Calculated properties

crystal & symmetry & functional & result \\
\hline
cerium plutonium hydride CePu2H8 & Immm & DFT (r2SCAN) & average QTAIM atomic volume of Ce 19.3 Å³; average QTAIM atomic volume of Pu 19.7 Å³; average QTAIM atomic volume of H 7.3 Å³ \\
Ru-Rh compound Ru2Rh & C2/m & DFT (r2SCAN) & average QTAIM atomic volume of Ru 13.4 Å³; average QTAIM atomic volume of Rh 13.8 Å³ \\
Sc5ZrAg4 & P4/mmm & DFT (r2SCAN) & average QTAIM atomic volume of Sc 12.7 Å³; average QTAIM atomic volume of Zr 32.3 Å³; average QTAIM atomic volume of Ag 27.7 Å³ \\
Ba-Mg-Au compound BaMgAu2 & R-3m & DFT (r2SCAN) & average QTAIM atomic volume of Ba 29.0 Å³; average QTAIM atomic volume of Mg 8.3 Å³; average QTAIM atomic volume of Au 35.3 Å³ \\
C10H12N2 & Cc & r2SCAN+rVV10 & average QTAIM atomic volume of C 10.0 Å³; average QTAIM atomic volume of H 6.1 Å³; average QTAIM atomic volume of N 14.7 Å³ \\
Ba-Rh-Pd compound Ba8Rh2Pd & C2/m & DFT (r2SCAN) & average QTAIM atomic volume of Ba 44.9 Å³; average QTAIM atomic volume of Rh 42.5 Å³; average QTAIM atomic volume of Pd 46.3 Å³ \\
W-Mn-Fe compound WMnFe4 & F-43m & DFT (r2SCAN) & average QTAIM atomic volume of W 17.3 Å³; average QTAIM atomic volume of Mn 11.7 Å³; average QTAIM atomic volume of Fe 11.7 Å³ \\
La2Ni4GaAs3 & P-4m2 & DFT (r2SCAN) & average QTAIM atomic volume of La 20.3 Å³; average QTAIM atomic volume of Ni 13.7 Å³; average QTAIM atomic volume of Ga 15.3 Å³; average QTAIM atomic volume of As 19.5 Å³ \\